Within r2SCAN, NiAuZn (Cm, monoclinic) is found to have a calculated band gap with spin-orbit coupling of 0.00 eV. Ba6PtAu2S (R3) was studied in r2SCAN, where its calculated band gap with spin-orbit coupling equals 0.00 eV. BeZrTe (Cmmm, orthorhombic) was studied in r2SCAN+rVV10, where its calculated band gap with spin-orbit coupling equals 0.00 eV. Sn<sub>4</sub>AsTe<sub>2</sub>Se (P2/m, monoclinic) was studied in r2SCAN+rVV10, where its calculated band gap with spin-orbit coupling equals 0.00 eV. Within r2SCAN, Zr3Ni2PtZn3 (P-62m) is found to have a calculated band gap with spin-orbit coupling of 0.00 eV. Within HSE06, Ba<sub>10</sub>Bi<sub>4</sub>O<sub>3</sub> (I4/mmm, tetragonal) is found to have a calculated band gap with spin-orbit coupling of 0.00 eV. Within r2SCAN, Sc<sub>2</sub>Ir<sub>3</sub>Si<sub>5</sub> (Ibam, orthorhombic) is found to have a calculated band gap with spin-orbit coupling of 0.00 eV. Within r2SCAN, Pt2P (Cmc21) is found to have a calculated band gap with spin-orbit coupling of 0.00 eV. Within r2SCAN+rVV10, La5Bi3Br (P63/mcm) is found to have a calculated band gap with spin-orbit coupling of 0.00 eV. La3RuSn (P-1) was studied in r2SCAN, where its calculated band gap with spin-orbit coupling equals 0.00 eV. Within r2SCAN, Ir<sub>2</sub>MoIn (P4/mmm, tetragonal) is found to have a calculated band gap with spin-orbit coupling of 0.00 eV. Within r2SCAN, Lu<sub>2</sub>HfIr<sub>3</sub> (P4/mmm, tetragonal) is found to have a calculated band gap with spin-orbit coupling of 0.00 eV. Sr<sub>2</sub>PtAs<sub>2</sub> (C2/m, monoclinic) was studied in r2SCAN+rVV10, where its calculated band gap with spin-orbit coupling equals 0.00 eV. Pd<sub>8</sub>In<sub>2</sub>Te (P4/mmm, tetragonal) was studied in HSE06, where its calculated band gap with spin-orbit coupling equals 0.00 eV. Nb6IrPt (Pm-3) was studied in r2SCAN, where its calculated band gap with spin-orbit coupling equals 0.00 eV. Sr<sub>2</sub>Ca<sub>5</sub>Sn<sub>3</sub>N<sub>2</sub> (Cmmm, orthorhombic) was studied in r2SCAN, where its calculated band gap with spin-orbit coupling equals 0.00 eV.